DFT results

Formula  Symmetry  System  Theory  Remark  Result
Ti4NiAl5  No. 123  -  r2SCAN  -  ρ 4.213 g/cc; mean NN distance 2.716 Å; unit-cell edge length a 2.822 Å; c 19.06 Å; average distance from the Ti site to its 8 nearest neighbors 2.826 Å
CH7N7O4  No. 7  +2.4% biaxial strain in the (001) plane  LDA  doubtful  orientationally averaged effective hole mass (harmonic average) 4.726 m_e
RaAgSCl  P4/nmm  -  TASK  -  average electron effective mass 0.39 m_e
Rb2CdPb  No. 63  -  vdW-DF  doubtful: it includes the strain energy of another functional's geometry  formation enthalpy -0.30 eV per atom